Simulation summary

compound; symmetry; case; theory; remark; result; experiment
Sn₂GeHfO₈; #47; -; DFT-r2SCAN; -; volume 11.6 Å³/atom; -
alpha-Ti₂O₃; -; -; DFT-PBE; -; "lattice constant a 5.105 Å; lattice constant c 14.02 Å; density 4.525 g/cm³; mean distance to the nearest neighbour 2.022 Å; shortest distance between two atoms 2.022 Å"; a = 5.157, c = 13.61 Å (corundum, 296 K, X-ray diffraction), density = 4468 kg/m³, or 4.468 g/cm³
monoclinic ZrO₂; #14; (001) facet, film thickness 10.6 Å; DFT-PBEsol; doubtful: it includes the strain energy of another functional's geometry; surface energy 1.52 J/m2; ZrO2 (monoclinic, P21/c): mean surface energy = 2.9 J/m² (surface enthalpy, hydrated surface, averaged over facets, calorimetry on nanoparticles)
Fe₈CN; #225; -; MACE-MPA-0 (machine-learned potential); -; "transverse speed of sound in a polycrystal 3.632 km/s; elastic Debye temperature 548.5 K"; -